compound & space group & system & theory & remark & result & experimental value \\
\hline
CdBe4Te5 & #115 & temperature: 300 & Boltzmann equation in r²SCAN+rVV10 & - & average κL at room temperature (BTE, r2SCAN) 10.78 W/(m K); lowest directional κL at room temperature (r2SCAN+vdW) 4.02 W/(m K); κL,max/κL,min (r2SCAN+vdW, 300 K) 3.5; mean relative phonon linewidth at room temperature (dispersion-corrected r2SCAN) 0.6 %; fraction of the phonon thermal conductivity carried by interband tunneling at room temperature (r2SCAN BTE) 1.38 % & - \\
GeOsS & #31 & temperature: 300, grain: 20 & Boltzmann equation in r²SCAN+rVV10 & - & average κL at room temperature (BTE, r2SCAN) 27.75 W/(m K); κ_lat along the lowest-conductivity axis (T = 300 K, BTE, r²SCAN) 26.79 W/(m K); anisotropy factor κ_lat(max)/κ_lat(min) at room temperature from the BTE with the r2SCAN meta-GGA 1.10; average phonon linewidth-to-frequency ratio at room temperature from the Boltzmann transport equation with r2SCAN 0.44 %; fraction of the phonon thermal conductivity carried by interband tunneling at room temperature (r2SCAN BTE) 0.18 %; r²SCAN+rVV10 κl,avg at room temperature and grain size d = 20 nm 6.51 W/(m K) & - \\
AlBN2 & P-4m2 & temperature: 300, grain: 20 & Boltzmann equation in r²SCAN & - & average κL at room temperature (BTE, r2SCAN) 92.63 W/(m K); κ_lat along the lowest-conductivity axis (T = 300 K, BTE, r²SCAN) 76.75 W/(m K); anisotropy factor κ_lat(max)/κ_lat(min) at room temperature from the BTE with the r2SCAN meta-GGA 1.31; average phonon linewidth-to-frequency ratio at room temperature from the Boltzmann transport equation with r2SCAN 0.54 %; fraction of the phonon thermal conductivity carried by interband tunneling at room temperature (r2SCAN BTE) 0.15 %; mean phonon thermal conductivity κph at room temperature and 20 nm grain size calculated with the r2SCAN functional 23.6 W/(m K) & - \\
β-Si3N4 & - & temperature: 300 & Boltzmann equation in r²SCAN & - & average κL at room temperature (BTE, r2SCAN) 194.49 W/(m K); minimum over directions of the r2SCAN lattice thermal conductivity (LTC) at room temperature 132.48 W/(m K); lattice thermal conductivity anisotropy κ_max/κ_min at room temperature (r2SCAN) 2.4; mean phonon Γ/ω (r2SCAN, 300 K) 0.2 %; fraction of the phonon thermal conductivity carried by interband tunneling at room temperature (r2SCAN BTE) 0.09 % & thermal conductivity 20 W/(m K) (ceramic, 300 to 1260 K, hot-pressed, mean over range) \\
CaCo4Sn2Sb10 & #1 & temperature: 300 & Boltzmann equation in r²SCAN+rVV10 & - & average κL at room temperature (BTE, r2SCAN) 3.93 W/(m K); κ_lat along the lowest-conductivity axis (T = 300 K, BTE, r²SCAN) 3.87 W/(m K); anisotropy factor κ_lat(max)/κ_lat(min) at room temperature from the BTE with the r2SCAN meta-GGA 1.04; average phonon linewidth-to-frequency ratio at room temperature from the Boltzmann transport equation with r2SCAN 0.93 %; fraction of the phonon thermal conductivity carried by interband tunneling at room temperature (r2SCAN BTE) 5.41 % & - \\
Cs5SnP3 & #14 & temperature: 300 & Boltzmann equation in r²SCAN+rVV10 & - & average κL at room temperature (BTE, r2SCAN) 0.26 W/(m K); κ_lat along the lowest-conductivity axis (T = 300 K, BTE, r²SCAN) 0.24 W/(m K); anisotropy factor κ_lat(max)/κ_lat(min) at room temperature from the BTE with the r2SCAN meta-GGA 1.16; mean relative phonon linewidth at room temperature (dispersion-corrected r2SCAN) 5.0 %; proportion of κ_lat due to interband phonon tunnelling at room temperature (r2SCAN with vdW interactions) 51 % & - \\
Al2Si2O7 & #15 & temperature: 300 & Boltzmann equation in r²SCAN & - & average κL at room temperature (BTE, r2SCAN) 21.74 W/(m K); minimum over directions of the r2SCAN lattice thermal conductivity (LTC) at room temperature 20.1 W/(m K); anisotropy factor κ_lat(max)/κ_lat(min) at room temperature from the BTE with the r2SCAN meta-GGA 1.20; average phonon linewidth-to-frequency ratio at room temperature from the Boltzmann transport equation with r2SCAN 0.74 %; fraction of the phonon thermal conductivity carried by interband tunneling at room temperature (r2SCAN BTE) 2.51 % & - \\
MgVS2 & #166 & temperature: 300, grain: 20 & Boltzmann equation in r²SCAN+rVV10 & without scattering by spins & average κL at room temperature (BTE, r2SCAN) 12.38 W/(m K); κ_lat along the lowest-conductivity axis (T = 300 K, BTE, r²SCAN) 12.27 W/(m K); anisotropy factor κ_lat(max)/κ_lat(min) at room temperature from the BTE with the r2SCAN meta-GGA 1.01; r²SCAN+rVV10 κl,avg at room temperature and grain size d = 20 nm 5.7 W/(m K) & - \\
LaSiAsPH & Pca21 & temperature: 300 & Boltzmann equation in r²SCAN & - & average κL at room temperature (BTE, r2SCAN) 7.21 W/(m K); minimum over directions of the r2SCAN lattice thermal conductivity (LTC) at room temperature 4.38 W/(m K); lattice thermal conductivity anisotropy κ_max/κ_min at room temperature (r2SCAN) 2.3; mean phonon Γ/ω (r2SCAN, 300 K) 1.2 %; fraction of the phonon thermal conductivity carried by interband tunneling at room temperature (r2SCAN BTE) 1.72 % & - \\
KNa3InGa3BiSb15 & #6 & temperature: 300 & Boltzmann equation in r²SCAN+rVV10 & - & average κL at room temperature (BTE, r2SCAN) 0.53 W/(m K); κ_lat along the lowest-conductivity axis (T = 300 K, BTE, r²SCAN) 0.26 W/(m K); anisotropy factor κ_lat(max)/κ_lat(min) at room temperature from the BTE with the r2SCAN meta-GGA 3.83; average phonon linewidth-to-frequency ratio at room temperature from the Boltzmann transport equation with r2SCAN 4.97 %; fraction of the phonon thermal conductivity carried by interband tunneling at room temperature (r2SCAN BTE) 23.54 % & - \\
CaLuCuZn3As4 & P3m1 & temperature: 300 & Boltzmann equation in r²SCAN & - & average κL at room temperature (BTE, r2SCAN) 2.71 W/(m K); κ_lat along the lowest-conductivity axis (T = 300 K, BTE, r²SCAN) 1.39 W/(m K); anisotropy factor κ_lat(max)/κ_lat(min) at room temperature from the BTE with the r2SCAN meta-GGA 2.42; average phonon linewidth-to-frequency ratio at room temperature from the Boltzmann transport equation with r2SCAN 3.51 %; fraction of the phonon thermal conductivity carried by interband tunneling at room temperature (r2SCAN BTE) 7.41 % & - \\
Cu2HgTiSe4 & #111 & temperature: 300 & Boltzmann equation in r²SCAN & - & average κL at room temperature (BTE, r2SCAN) 1.54 W/(m K); κ_lat along the lowest-conductivity axis (T = 300 K, BTE, r²SCAN) 1.30 W/(m K); anisotropy factor κ_lat(max)/κ_lat(min) at room temperature from the BTE with the r2SCAN meta-GGA 1.27; average phonon linewidth-to-frequency ratio at room temperature from the Boltzmann transport equation with r2SCAN 2.91 %; fraction of the phonon thermal conductivity carried by interband tunneling at room temperature (r2SCAN BTE) 3.86 % & - \\